the gas-phase ligand exchange NiCl2 + GeH4 → NiHCl + GeH3Cl / r²SCAN-D4//ωB97X-D3(BJ) (remark: not checked against measurements) / reaction enthalpy at 298 K: 93.7 kJ/mol
bare Mo(110) surface, C atom (in C6H5S; bonded to H and 2 C, and to Mo of the surface; C-C 1.43 to 1.46 Å, C-surface Mo 2.23 Å; one of 2 alike) of reacted PhSH (split into C6H5S (on Mo) and H (on Mo)), adsorbed at a surface density of 0.89 × 10¹⁴ per cm² / r²SCAN ΔSCF on r²SCAN+rVV10 geometries (remark: not checked against measurements; other products may be lower) / core-level C 1s binding-energy shift (relative to C bonded to H and 2 C in gaseous PhSH, C-C 1.39 Å, the higher in binding energy of 2 such, after adding the adsorbate-free surface's work function): -1.71 eV / initial-state part of the C 1s shift (relative to C bonded to H and 2 C in gaseous PhSH, C-C 1.39 Å, the higher in binding energy of 2 such, after adding the adsorbate-free surface's work function): 1.08 eV / final-state (screening) part of the C 1s shift (relative to C bonded to H and 2 C in gaseous PhSH, C-C 1.39 Å, the higher in binding energy of 2 such, after adding the adsorbate-free surface's work function): -2.79 eV
tantalum carbide (TaC) (space group Fm3̄m, No. 225), Cr_Ta defect / r2SCAN meta-GGA / Bader charge of Cr: 1.39 e / magnetic moment of Cr: 2.39 μB / shortest Cr-C distance: 2.20 Å
C on O's site with added H near the interface of amorphous SiO2 on amorphous InGaZnO4, 6.7 Å into the amorphous InGaZnO4 from interface 2 / HSE06 hybrid DFT (remark: one site in one model; includes a wider rearrangement of the stack; an unsure charge correction; not checked against measurements) / binding energy (positive if bound) relative to a free H atom (charge +4 before and after): 1.95 eV
Si substituting for Co at the coincidence interface of B20 CoSi(001) with Ti(0001), one antisite atom per 1.15 nm², matched at 6:15 surface cells, rotated by 0°, Ti strained by 3.4% and -0.5% / r2SCAN meta-GGA (remark: not checked against measurements; an idealized interface, with no sites tried inside the Ti; the partner has distorted; r2SCAN probably overstates its magnetism; a lower, rearranged form isn't counted; may not be fully relaxed; the host has moments that may be an artifact; the interface was relaxed in a higher electronic state) / segregation energy from a substitutional site in bulk CoSi (negative if bound) (most stable site): -1.83 eV
wurtzite Al₀.₆₇Sc₀.₃₃N(0001) thin-film capacitor with its top and bottom Nb(111) electrodes shorted together, thickness 8 cation layers, zigzag-chain ordering of the minority cation, bcc-Nb strained to the film's in-plane lattice, single domain, abrupt interfaces / r²SCAN+rVV10 (remark: this method missed its lab check; the electrode is strained by up to 5.3%; includes any change in the interface's bonding) / change in the electron barrier on polarization switching (pointing away from the electrode minus toward it): 0.21 eV / effective screening length: 0.009 Å
amorphous 3:2:1 indium-gallium-zinc oxide, Ga atom (bonded to 5 O; 2.69 Å from the defect) at an O vacancy holding one H (charge +1; as H on metal; the missing O was bonded to 2 In, 1 Ga and 1 Zn; nearest metals In at 2.0 Å, In at 2.1 Å, Ga at 2.7 Å, Zn at 2.9 Å and Zn at 3.0 Å) / r2SCAN meta-GGA (remark: not checked against measurements; a learned potential made the glass; without the cell's charged background, about 0.2 eV higher per unit of positive charge; with the core hole its sign may differ) / initial-state Ga 1s binding-energy shift (relative to its element's mean in the defect-free film): -0.21 eV / initial-state Ga 1s binding-energy shift (relative to the same atom without the defect): -0.24 eV
amorphous 5:1:6 indium-gallium-zinc oxide, O atom (bonded to 2 In and 2 Zn; 3.40 Å from the defect) at interstitial H (charge -1; as a hydroxyl; nearest metals Zn at 2.3 Å, In at 2.5 Å, Ga at 2.8 Å, In at 3.0 Å and Zn at 3.2 Å) / LAK on r²SCAN geometries (remark: such values missed their lab check; a learned potential made the glass; it may ionize in a larger cell; metals trap two of the electrons, and in HSE06 such forms are almost never as stable as charge +1; includes a lasting rearrangement of the glass) / quadrupole coupling C_Q of ¹⁷O: -2.89 MHz
wurtzite gallium nitride (space group P6₃mc, No. 186), P_N–v_N complex, spin magnetic moments of 0 and 1 μB in charge states +1 and 0, respectively, metastable in charge state +1 / DD-r²SCAN / transition level above valence band (+1/0): 2.88 eV / transition level below conduction band (+1/0): 0.81 eV
rhombohedral barium titanate, Pdᵢ defect / r²SCAN with HSE06 band edges (remark: a lower state may be missing; less sure for a partly filled d or f shell; a charge may not be stable; the host's gap is unsure) / transition level above valence band (+1/0): 3.08 eV / transition level below conduction band (+1/0): 0.88 eV
rearranged form of hydroxylated tetragonal SrTiO3(001), SrO-ended, with OH that bridge two Sr and lattice OH, after adsorbing 1.7 HF per nm², reaction HF(g) → HF(surface, split or whole), 1.21 nm² cell / r²SCAN+rVV10 (remark: not checked against measurements) / mean reaction energy (from zero up to this coverage): -1.84 eV / mean reaction energy (from 0.8 per nm² up to this coverage): -1.89 eV
outward N diffusion at NiSi(010) (Ni/Si termination), axes b < a < c, N adlayer of 10.4 atoms/nm² (6 per cell), minimum-energy site ≤ 2.15 Å deep → minimum-energy surface site, for the most weakly bound atom with the rest left on the surface / RPBE on rescaled rev-vdW-DF2 geometries (remark: not checked against measurements; a host atom moved far off its site; metastable, as a structure with a displaced host atom lies lower; a lower route may have been missed; a lower minimum on the inner side makes the barrier from there higher; the saddle leads to a state with a displaced host atom) / overall barrier (without zero-point energy): 0.57 eV
2H-WSe2 (space group P63/mmc), N on Se's site next to a vacancy of Se, 2H polytype, at the measured lattice, charge 0, C1 but nearly C3v symmetry / r2SCAN meta-GGA / mean distance from N to 3 W neighbours (for the defect's N): 1.947 Å / net spin moment: 1 μB
ZrO₂:Er (Pca2₁, 6.25% cation-site substitution, 1.56% of O sites vacant for charge balance), (111) film, 0% biaxial strain, Zr₃₀Er₂O₆₃ SQS cell, homogeneous polarization switching with polar and spacer layers interchanged / r²SCAN+rVV10 / mean travel of the anions relative to the cations: 0.528 Å / effective charge of an anion over its travel: -1.97 e
aqueous cleavage of the Ge-Ge bond of GeH2-Ge on an edge of a ten-atom cage cut from germanium and capped with H, as on a (100) face (a cluster model of germanium) by water, neat H₂O, direct path not via an adduct, 3 added explicit H₂O / ωB97M-V/SMD//B3LYP-D4 (remark: this method missed its lab check; rough, as its top isn't a saddle; ωB97M-V's barriers for Ge and SiGe are far above those from measured etch rates) / gas-phase electronic part of the Gibbs energy barrier at 25 °C: 216.6 kJ/mol / continuum solvation part of the Gibbs energy barrier at 25 °C: -89.9 kJ/mol / zero-point part of the Gibbs energy barrier at 25 °C: -2.7 kJ/mol / thermal enthalpy part of the Gibbs energy barrier at 25 °C: 2.5 kJ/mol / entropic (-TΔS) part of the Gibbs energy barrier at 25 °C: 38.1 kJ/mol
unfunctionalized TiN(100), ordered monolayer of the sulfonic acid C6H6O3S (R-SO3H → RSO3* + ½ H2, R = phenyl), coverage 3.2 molecules nm⁻², 2 per surface cell / r²SCAN+rVV10 on rev-vdW-DF2 geometries (remark: not checked against measurements) / reaction energy per molecule (from the uncoated surface and the gas, negative if favourable): -3.34 eV / work function of the uncoated surface: 2.79 eV